AgCuF5 (silver copper fluoride) [P-1, #2] by r2SCAN -> largest atomic moment 0.35 μB, magnetisation 0.00 T, lead of parallel spins over the best other order -28 meV per magnetic atom
ScHS [P4/nmm, #129] by HSEsol -> calculated band gap 0.53 eV
ZrBe2 [P6/mmm] by PBE -> density 4.44 g/cm³, energy above competing phases 28 meV/atom, cohesive energy 4.72 eV/atom, states at Fermi level 0.62 per eV per atom [experiment: density = 4.429 g/cm³ (X-ray density)]
Sr2PdAs (strontium palladium arsenide) [Fm-3m, #225] by r2SCAN -> density 5.66 g/cm³, energy above competing phases 220 meV/atom, cohesive energy 3.50 eV/atom, states at Fermi level 0.27 per eV per atom